Computed values

Formula; Case; Method; Remark; Result
melt-quenched amorphous InGaZnO4 (quench rate 270 K/ps); Ga atom (bonded to 4 O at 1.81 to 1.86 Å), defect-free, quenched sample 6; HSE06 on r²SCAN geometries; "such values missed their lab check; a learned potential made the glass"; ⁷¹Ga NMR quadrupolar coupling parameter C_Q 15.9 MHz
a-SiO2 in the dried state (surface concentration of free OH: 1.4/nm²) with Si sites that are strained and exposed; reaction MoOCl4 → MoOCl4* (with its Mo=O added across a bond of the surface's Si, which opens), 1.45 nm² cell, gas at 10 Pa; transition-state theory on optB88-vdW//r²SCAN+rVV10; "r2SCAN+rVV10 missed its lab check on sticking probabilities; one patch of a glass that a learned potential made; the slab has a lower form; with estimated vibrations"; base-10 logarithm of the unimolecular rate constant from the adsorbed state in s⁻¹ at 250 °C 8.6